Simulation summary

- NiB3 in I4/mmm: DFT-r2SCAN net moment 0.00 μB/atom
- EuNi3N3 in C2/c: DFT-r2SCAN density 7.57 g/cm³, cohesive energy 4.58 eV/atom, states at Fermi level 0.775 per eV per atom
- Ba3Fe6O20As4 in P-1: r2SCAN+U density 4.58 g/cm³, energy above competing phases 111 meV/atom
- ZrRhAlO5 in Pc: DFT-r2SCAN energy of formation -2.67 eV/atom
- WBi2O7 in Pca2_1: r2SCAN+rVV10 net moment 0.00 μB/atom
- RuMgY2O6 in P2_1/c: DFT-r2SCAN energy of formation -2.90 eV/atom
- SrS3O9 in C2: DFT-HSE06 volume 17.9 Å³/atom
- Sn2AlSe5F in C2/m: r2SCAN+rVV10 density 5.09 g/cm³, energy above competing phases 29 meV/atom, cohesive energy 3.82 eV/atom, states at Fermi level 0.05 per eV per atom
- Na2ZnOF2 in Cmc21: DFT-HSE06 calculated band gap 4.23 eV
- VCuLi2O4 in Pmn2_1: r2SCAN+U shear modulus 32 GPa, Young's modulus 86 GPa
- BaBe(BF4)F3 in P21: DFT-r2SCAN shear modulus 19 GPa, Young's modulus 48 GPa
- CrVBO5 in C2/c: DFT-r2SCAN bulk modulus 240 GPa
- WFeBa3N5 in Pmma: DFT-r2SCAN net moment 0.00 μB/atom
- OsMg2TlO6 in R3: DFT-HSE06 calculated least direct gap 2.30 eV, density 7.96 g/cm³, energy above competing phases 33 meV/atom
- Cu2RuWO6 in P-1: DFT-r2SCAN density 7.76 g/cm³, energy above competing phases 68 meV/atom, cohesive energy 5.28 eV/atom, states at Fermi level 0.10 per eV per atom
- CaBr2F8 in P4/mcc: r2SCAN+rVV10 shear modulus 17 GPa, Young's modulus 40 GPa
- RuFe7O12 in R3: r2SCAN+U (remark: the magnetic order is undecided) largest atomic moment 3.89 μB, magnetisation 0.23 T, size of the spin polarisation at Fermi level 100 %, lead of parallel spins over the best other order -176 meV per magnetic atom
- LiBaB8 in P4mm, start: r²SCAN: G0W0@r2SCAN quasiparticle weight Z at the Fermi level by G0W0 from r2SCAN 0.69, narrowing of the bands at the Fermi level by G0W0 from r2SCAN -5 %, occupied bandwidth by G0W0 from r2SCAN 11.15 eV
- Zr3PbO2 in P6_3/mmc: r2SCAN+rVV10 net moment 0.00 μB/atom
- SnCa2I3 in P-3m1: r2SCAN+rVV10 net moment 0.00 μB/atom
- GaSc2O4 in P-3: DFT-r2SCAN calculated band gap 0.00 eV
- InFeMg3N4 in Cc: DFT-r2SCAN net moment 0.00 μB/atom
- Na3Cd4SbS8 in P-43m, start: HSE06: G0W0@HSE06 least direct gap by G0W0 from HSE06 2.25 eV, excess of the least direct gap over the band gap by G0W0 from HSE06 0.00 eV
- Bi2Ge2S5 in Pc: r2SCAN+rVV10 volume 23.6 Å³/atom